compound	space group	system	functional	nearest H–Zr separation [Å]	H–vacancy distance (vacancy on the nearest ideal Zr site) [Å]
zirconium	P63/mmc, no. 194	H bound to a monovacancy, H adjacent to 3 Zr	r2SCAN	2.01	1.78